Simulation summary

Fe2Pt7 in Fmmm
functional: r²SCAN
remark: without LO-TO splitting
top zone-centre optical mode: 223 cm⁻¹

Ga₂TeSe₄ in I4/m, No. 87, uniaxially strained by +2% along [001], zero transverse strain
functional: LDA
effective mass of electrons: 0.23 m0

BaScAgSe3 in P21/m, -0.8% biaxial strain in the (001) plane
functional: r²SCAN
longest center-to-vertex distance in the Ba coordination polyhedron: 3.547 angstrom
ε_zz (z normal to the (001) plane): 0.754 %

CaFe₂Si₂ in I4/mmm, No. 139, 2 GPa
functional: PBEsol+DMFT
maximum dynamically screened moment of a d shell in the paramagnetic state: 1.111 μB
largest unscreened (instantaneous) d-shell local moment: 1.992 μB
quasiparticle mass renormalization: 2.474

Nb₂Ti₃N₅ in P6̄m2, No. 187
functional: PET-OMat-S (machine-learned potential)
c44: 141.1 GPa
VRH Poisson's ratio: 0.232
speed of sound (longitudinal, polycrystalline): 8.973 km/s
shear sound speed (polycrystalline): 5.303 km/s
elastic Debye temperature θ_D: 802.0 K

lutetium(III) chloride in P6₃/m, No. 176
functional: HSE06+D3
remark: doubtful: it relaxed to a cell whose proportions differ from the given one's by over 8%
theoretical lowest direct band-gap energy E_dir: 5.475 eV

Hf₄SnS₁₀ in C2/m, No. 12
functional: rev-vdW-DF2
heat of formation: -1.46 eV atom⁻¹

ordered Cs₀.₅Li₀.₅Sn₂Cl₅ in I422, No. 97
functional: r²SCAN+rVV10
theoretical lowest direct band-gap energy E_dir: 3.291 eV

selenium(IV) oxide in P4₂/mbc, No. 135, applied [110]–[001] shear of +6.75%
functional: HSE06+D3(BJ)
strong-absorption edge at α = 10 × 10⁴ cm⁻¹: 5.450 eV
reflectance at 589 nm: 11.38 %
index of refraction at 589 nm: 2.018
absorption index k at 589 nm: 0.000
index of refraction at 193 nm: 2.723
absorption index k at 193 nm: 1.207
observed: unstrained SeO2 (P42/mbc): refractive index = 1.76 (at 589 nm)

beta-lead(IV) oxide, applied [001]–[110] shear of +1.5%
functional: r²SCAN
average distance from each atom to its closest neighbor: 2.170 angstrom
smallest first-neighbour distance of oxygen: 2.170 angstrom
longest center-to-vertex distance in the O coordination polyhedron: 2.194 angstrom

YScGaN₃ in Imm2, No. 44
functional: PET-MAD-S 1.6+D3(BJ) (machine-learned potential)
heat of formation: -1.44 eV atom⁻¹

CdHg₂Se₃ in F222, No. 22
functional: PET-OMAD-S (machine-learned potential)
remark: doubtful: it relaxed to a cell whose proportions differ from the given one's by over 8%
heat of formation: -0.06 eV atom⁻¹

Mn₂FePtNi₈ in Cm, No. 8, -1.6% biaxial strain parallel to (100)
functional: r²SCAN
theoretical electronic band gap: 0.00 eV

Sc2In2Al3N7 in Cm, -0.8% uniaxial strain along [010]
functional: CHGNet 0.3.0+D3(BJ) (machine-learned potential)
E(ε) − E(0): 0.162 meV per atom
uniaxial tensile stress (negative in compression): -0.992 GPa

BaFeSO₆ in P312, No. 149
functional: r²SCAN+SOC
highest spin magnetic moment among all atomic sites: 1.796 μB
largest single-atom μ_orb (magnitude): 0.006 μB

Mg₂ZnSb₂ in P3m1, No. 156
functional: r²SCAN
c33: 87.60 GPa
c44: 13.57 GPa
VRH Poisson's ratio: 0.312
speed of sound (longitudinal, polycrystalline): 4.016 km/s
shear sound speed (polycrystalline): 2.099 km/s
elastic Debye temperature θ_D: 240.2 K

PbHgTe₂ in C2/m, No. 12, -0.8% biaxial strain parallel to (010)
functional: r²SCAN
electronic density of states near the Fermi level (within about 0.4 eV): 0.304 states/eV per atom
E(ε) − E(0): 0.776 meV per atom
average of the two in-plane principal stresses (tension taken as positive): -0.445 GPa

ZrPt₂S₆ in C2/m, No. 12, -1.5% uniaxial deformation along [010]
functional: PET-OMAD-S+D3(BJ) (machine-learned potential)
remark: doubtful: it relaxed to a cell whose proportions differ from the given one's by over 8%
mean atomic volume: 17.6 Å^3/atom

InSH in Pm, No. 6, -1% uniaxial deformation along [001]
functional: TPSSh
theoretical electronic band gap: 2.56 eV

Ge₆SSe₃Te₂ in P3m1, No. 156, +3% biaxial strain parallel to (0001)
functional: GLLB-SC
m_h* (harmonic average over directions): 0.194 m0

Co3Pt2PdNi2 in Pmmm, -1.2% uniaxial strain along [001]
functional: r²SCAN
unit cell dimension a: 3.673 angstrom
cell parameter along the b axis: 3.698 angstrom
c: 7.423 angstrom
mass per unit volume: 13.03 g/cm3
average distance from each atom to its closest neighbor: 2.563 angstrom
smallest first-neighbour distance of platinum: 2.552 angstrom

Co₄Au₅ in I4/mmm, No. 139
functional: SevenNet-0 (machine-learned potential)
remark: without LO-TO splitting
top zone-centre optical mode: 206 cm⁻¹

Ga2SiSe in I-42d, +3% shear strain between [100] and [001]
functional: GGA-PBEsol
median of the optical transition energies: 3.346 eV
E(ε) − E(0): 2.799 meV per atom
shearing stress (τ): 1.302 GPa

PbSn2Cd2Te5 in I4mm
functional: r²SCAN
heat of formation: -0.35 eV atom⁻¹

Ru3Al2Si in Cmmm, +1.5% biaxial strain in the (100) plane
functional: r²SCAN
electronic density of states near the Fermi level (within about 0.2 eV): 0.569 states/eV per atom
E(ε) − E(0): 7.820 meV per atom
average of the two in-plane principal stresses (tension taken as positive): 6.457 GPa

ordered Ga₂CS₀.₅Te₀.₂₅Se₀.₂₅ in Imm2, No. 44, at the lattice parameters of Sc₈C₄S₂TeSe
functional: r²SCAN
theoretical electronic band gap: 0.00 eV

RuCoCu₂Al₆ in P3m1, No. 156
functional: SevenNet-0 (machine-learned potential)
mean atomic volume: 14.7 Å^3/atom

ordered Cs₀.₅Rb₀.₂₅K₀.₂₅CdSb in C2/m, No. 12, 4 GPa
functional: HSE
theoretical electronic band gap: 1.12 eV

HfVSnS₆ in P3m1, No. 156, (101̄0)-layered antiferromagnetic order
functional: LDA
remark: doubtful: it includes the strain energy of another functional's geometry
total energy referenced to the ferromagnetically initialised calculation: 75.02 meV per V atom

Pb₃Hg₂S₃Te₂ in I4̄m2, No. 119
functional: HSE
heat of formation: -0.24 eV atom⁻¹

Ti₂Bi in I4/mmm, No. 139, 8 GPa
functional: r²SCAN
unit cell dimension a: 3.968 angstrom
c: 14.40 angstrom
mass per unit volume: 8.928 g/cm3
average distance from each atom to its closest neighbor: 2.797 angstrom
smallest first-neighbour distance of titanium: 2.792 angstrom
longest center-to-vertex distance in the Ti coordination polyhedron: 3.050 angstrom

B2 VRu in Pm-3m
functional: r²SCAN
electronic density of states near the Fermi level (within about 0.2 eV): 1.558 states/eV per atom
avg. Fermi velocity v_F: 3.195 10⁵ m/s
arithmetic mean of the Voigt and Reuss shear moduli: 87.64 GPa
Young's modulus E in the Hill approximation: 237.4 GPa
c11: 362.3 GPa
c12: 226.3 GPa